First-principles data

At the PET-OMat-S (machine-learned potential) level, TiV4Mo (No. 216) shows a volume per atom of 14.5 A^3/atom.

At the DFT-LDA level, PdO2F5 (P1) shows a volume per atom of 11.2 A^3/atom.